| compound | space group | case | theory | remark | result |
|---|---|---|---|---|---|
| rhombohedral B2 Ba1 O6 V1 | R-3, No. 148 | - | PBEsol+DMFT | - | long-time d-shell moment in the paramagnet (maximum over sites) 0.992 μ_B; largest instantaneous d-shell moment m_inst 1.528 μ_B |
| tetragonal Pt7 Ti1 | I4/mmm, No. 139 | (100) facet, 9.7-Å-thick slab | SG4 | - | calculated band gap E_g 0.00 eV |
| hexagonal Pt3 Ti2 Zr3 | P6₃/mcm, No. 193 | Tiᵢ⁰, 32-atom supercell, elemental reference states | r2SCAN+SOC | doubtful: it includes the strain energy of another functional's geometry | ΔE_f 2.67 eV |
| TlSbTeO6 | P312 | (11-20) surface, 10.6 Å film | HISS | - | EA 4.45 eV |
| A15 V₃Pd | - | Nb(Pd), 1/8 substitution | r2SCAN+SOC | - | substitutional energy 0.57 eV |
| rhombohedral Ir3 Mg2 Ta2 | R-3m, No. 166 | V(Ir)⁰ (11-fold site), 28 atoms/cell | r2SCAN+SOC | - | DOS near E_F (about ±0.4 eV) 0.392 states/eV per atom |
| Nb5Cr4Al | P4/mmm | (101) surface, 12.2 Å film | HSE | - | DOS near E_F (about ±0.2 eV) 0.514 states/eV per atom; spin polarization near the Fermi level -34.69 %; largest on-site spin moment 3.889 μ_B |
| monoclinic Al1 In2 N7 Sc4 | Cm, No. 8 | - | r²SCAN | - | a 13.86 angstrom; b-axis lattice constant 3.183 angstrom; c lattice constant 7.772 angstrom |
| ZrS3 | P21/m | Co substituting for S (site 1 of 3), 1 in 24 | HSEsol | - | calculated HOMO-LUMO gap 0.581 eV; net spin magnetic moment per cell 1 μ_B; largest on-site spin moment 1.619 μ_B |
| monoclinic Al4 Cu1 Ni2 Pt1 | C2/m, No. 12 | - | r²SCAN | - | atomic volume 12.7 Å³ per atom |
| MgCuP | F-43m | - | r²SCAN | - | E_form -0.46 eV atom⁻¹ |
| fcc elemental silver | - | Nb(Ag), 1/27 substitution | r²SCAN | doubtful | substitutional energy 2.25 eV |
| SrAsH | P21/m | neutral As vacancy, 48-atom cell | r²SCAN | - | mean radial displacement of the defect's first coordination shell (positive outward) -1.526 angstrom; maximum displacement of a host atom from its unrelaxed position 1.641 angstrom |
| tetragonal ordered Sn₀.₂₅Si₀.₂₅Ge₀.₅ | P-4m2, No. 115 | Sb(Sn) (site 1 of 2), 12.5% Sb doping | r²SCAN | - | a 4.129 angstrom; c lattice constant 23.43 angstrom; doped-site bond distance d_avg, averaged over the 4 nearest neighbours 2.657 angstrom; volume change per atom 0.576 % |
| Ga4SeS3 | C2/m | - | rVV10 | - | electron effective mass m* 0.14 mₑ |
| monoclinic Al3 V2 | C2/m, No. 12 | neutral vanadium antisite on the Al site (14-fold site), 30-atom supercell, V-rich conditions | r²SCAN | - | ΔE_f 0.22 eV |